DFT results

MgAl2S4 (Fd-3m), neutral Al-on-Mg antisite, 28-atom cell, from the pure elements by LAK (remark: doubtful: it includes the strain energy of another functional's geometry) → energy of formation 2.44 eV
ordered Mg0.75Zn0.25O (Pm-3m), neutral Zn-on-Mg antisite, 32-atom supercell, referenced to the pure elements by PET-OMat-S (machine-learned potential) → energy of formation 2.82 eV
Zn2MgS3 (P3m1), neutral Zn vacancy (site 2 of 2), 24-atom supercell, referenced to the pure elements by DFT (LDA) → energy of formation 4.40 eV
AlIn2ScO6 (R3), neutral In-on-Al antisite, 40-atom supercell, referenced to the pure elements by DFT (PBEsol) → energy of formation 4.02 eV
NbTiCN (R3m), neutral Nb vacancy, 28-atom supercell, referenced to the pure elements by DFT (PBEsol) → energy of formation 3.76 eV
Co21Mn2B6 (Fm-3m), neutral Mn-on-Co antisite (14-fold site), 29-atom supercell, referenced to the pure elements by MACE-MPA-0 (machine-learned potential) → energy of formation -0.01 eV
ordered InP0.2As0.8 (Cm), neutral In vacancy (site 1 of 5), 30-atom supercell, referenced to the pure elements by DFT (r2SCAN) (remark: doubtful) → energy of formation 3.83 eV
Hf2CN (R-3m), neutral N vacancy, 28-atom supercell, referenced to the pure elements by DFT (PBEsol) → energy of formation 3.43 eV
Ti4ZnSnN2 (P-6m2), neutral Ti interstitial, 32-atom cell, from the pure elements by MACE-MPA-0 (machine-learned potential) → energy of formation 0.95 eV
Hf2AlTiC4 (Pmmm), neutral Hf-on-Ti antisite, 32-atom cell, from the pure elements by PET-MAD-S 1.6 (machine-learned potential) → energy of formation -0.36 eV
W2TiB6 (R-3m), neutral W-on-Ti antisite, 36-atom supercell, referenced to the pure elements by PET-OMAD-S (machine-learned potential) → energy of formation 3.38 eV
ZnTlY3P4 (P-43m), neutral Zn vacancy, 36-atom supercell, referenced to the pure elements by MACE-MPA-0 (machine-learned potential) → energy of formation 1.28 eV
Al4NiTi (Amm2), neutral C interstitial defect, 36-atom supercell, referenced to the pure elements by SevenNet-0 (machine-learned potential) → energy of formation 0.29 eV
ordered Sn0.2Si0.8C (Cm), neutral Si vacancy (site 4 of 4), 30-atom supercell, referenced to the pure elements by SevenNet-l3i5 (machine-learned potential) → energy of formation 7.04 eV
Ir2Sr3O7 (Ccce), neutral Ir vacancy, 48-atom supercell, referenced to the pure elements by DFT (PBEsol) → energy of formation 1.15 eV
BiSb5Te9 (P1), neutral Sb vacancy (site 5 of 5), 30-atom supercell, referenced to the pure elements by PBE+D3(BJ) → energy of formation 1.72 eV
Ti3S5Se, neutral Ti vacancy (next to 5 S and 1 Se) in a sheet, 27-atom supercell, referenced to the pure elements by DFT (PBEsol) → energy of formation 5.78 eV
ordered Zr0.5Ti0.5SSe (P-3m1), neutral S vacancy, 24-atom supercell, referenced to the pure elements by DFT (LDA) (remark: doubtful: it includes the strain energy of another functional's geometry) → energy of formation 2.57 eV
alpha-cristobalite GeO2, neutral H interstitial defect, in the germanium-rich limit, using a cell of 24 atoms by PET-OMAD-S (machine-learned potential) → energy of formation 0.75 eV
SnTiS3Se (P3m1), neutral Se-on-Sn antisite, 24-atom supercell, referenced to the pure elements by DFT (LDA) (remark: doubtful: it includes the strain energy of another functional's geometry) → energy of formation 1.90 eV
ordered Ba0.5Sr0.5TiO3 (Cm), neutral O vacancy (site 2 of 4), 30-atom supercell, referenced to the pure elements by rVV10 (remark: doubtful: it includes the strain energy of another functional's geometry) → energy of formation 5.53 eV
TaBiS4 (Cm), neutral Ta vacancy, 36-atom supercell, referenced to the pure elements by r2SCAN+D3(BJ)-ATM → energy of formation 4.95 eV
Ti3SrBa2O9 (Amm2), neutral Ti vacancy (site 1 of 3), 30-atom supercell, referenced to the pure elements by DFT (PBE) (remark: doubtful: it includes the strain energy of another functional's geometry) → energy of formation 14.39 eV
ordered Ge1.5Si1.5N4 (P-6), neutral Ge vacancy, 28-atom supercell, referenced to the pure elements by DFT (PBEsol) → energy of formation 9.47 eV
ordered CdS0.8Se0.2 (R3m), neutral O interstitial defect, 30-atom supercell, referenced to the pure elements by PBE+D3 (remark: doubtful: it includes the strain energy of another functional's geometry) → energy of formation -0.09 eV
antifluorite PtK2Cl6 (Fm-3m), neutral Pt vacancy, 36-atom supercell, referenced to the pure elements by MACE-MPA-0 (machine-learned potential) → energy of formation 6.25 eV
Cd2TeS (P-4m2), neutral S interstitial, 32-atom cell, from the pure elements by PET-OMAD-S+D3(BJ) (machine-learned potential) → energy of formation 0.56 eV
Ti3Sr2BaO9 (P4/mmm), neutral interstitial O, 30-atom supercell, referenced to the pure elements by PW91 (remark: doubtful: it includes the strain energy of another functional's geometry) → energy of formation 4.56 eV
Al3Pt2 (P-3m1), neutral Pt-on-Al antisite (6-fold site), Al-rich chemical potentials, 45 atoms per supercell, biaxial ε_∥ = -0.8% in (0001) by DFT (r2SCAN) (remark: doubtful: it includes the strain energy of another functional's geometry) → energy of formation 4.87 eV
Ga2NP (P3m1), neutral Ga vacancy (next to 1 N), 36-atom supercell, referenced to the pure elements by DFT (LDA) (remark: doubtful: it includes the strain energy of another functional's geometry) → energy of formation 2.88 eV
ordered Ga0.2Al0.8P0.6As0.4 (Cm), neutral P-on-As antisite (next to 1 Al and 3 Ga), 30-atom supercell, referenced to the pure elements by DFT (PBEsol) → energy of formation -0.23 eV
Ni7Co2Mn3 (P2/m), neutral Ni vacancy (site 5 of 5), 24-atom supercell, referenced to the pure elements by SevenNet-0 (machine-learned potential) → energy of formation 1.01 eV